Calculations on Cr2SiMoC4 (P3m1) with DFT (PBEsol) yield a density of electronic states g(E) within roughly 0.2 eV on either side of the Fermi level of 0.776 states/eV per atom, a spin polarisation in the vicinity of the Fermi level of 23.47 % and a largest local magnetic moment (spin contribution) of 1.236 μB.

Calculations on B19 VPt (Pmma) (+0.8% uniaxial strain along [010]) with DFT (PBEsol) yield a density of electronic states g(E) within roughly 0.2 eV on either side of the Fermi level of 0.967 states/eV per atom, a mean Fermi velocity ⟨vF⟩ of 3.156 10⁵ m/s, an energy relative to the unstrained structure of 1.342 meV atom⁻¹ and a uniaxial stress (tension positive) of 3.880 GPa.

With DFT (r2SCAN), we obtain for Cu3AsS4 (P-43m) (-2% uniaxial deformation along [110]) a density of electronic states g(E) within roughly 0.2 eV on either side of the Fermi level of 0.270 states/eV per atom, an energy relative to the unstrained structure of 2.039 meV atom⁻¹ and a uniaxial stress (tension positive) of -1.830 GPa.

Calculations on BaCu2AlS4 (I-42m) with vdW-DF-C09 yield a density of electronic states g(E) within roughly 0.2 eV on either side of the Fermi level of 0.448 states/eV per atom.

Calculations on Ru3AuAl4 (Pmmm) with r2SCAN+SOC yield a density of electronic states g(E) within roughly 0.2 eV on either side of the Fermi level of 0.201 states/eV per atom.

Calculations on ZrIrCoAl (F-43m) with WC yield a density of electronic states g(E) within roughly 0.2 eV on either side of the Fermi level of 0.349 states/eV per atom, a mean Fermi velocity ⟨vF⟩ of 3.884 10⁵ m/s, a spin polarisation in the vicinity of the Fermi level of 75.18 % and a largest local magnetic moment (spin contribution) of 0.967 μB.

Calculations on Ir2PtZn4 (Cmmm) with r2SCAN-L yield a density of electronic states g(E) within roughly 0.2 eV on either side of the Fermi level of 0.399 states/eV per atom.

Calculations on Ba2SiAl (R3m) (lattice parameters set to Ba2GaAl values) with HISS yield a density of electronic states g(E) within roughly 0.2 eV on either side of the Fermi level of 0.635 states/eV per atom and a mean Fermi velocity ⟨vF⟩ of 3.763 10⁵ m/s.

With rSCAN, we obtain for ScIr2Ga (Fm-3m) ((110) in-plane biaxial strain of -2%) a density of electronic states g(E) within roughly 0.2 eV on either side of the Fermi level of 0.097 states/eV per atom.

With hybrid DFT (HSE06), we obtain for VHfCN (I-4m2) a density of electronic states g(E) within roughly 0.2 eV on either side of the Fermi level of 0.311 states/eV per atom.

With HISS, we obtain for LaRu2Al2B (P4/mmm) a density of electronic states g(E) within roughly 0.2 eV on either side of the Fermi level of 0.272 states/eV per atom.

Calculations on Hf2AsP (R3m) with HSE12s yield a density of electronic states g(E) within roughly 0.2 eV on either side of the Fermi level of 0.095 states/eV per atom.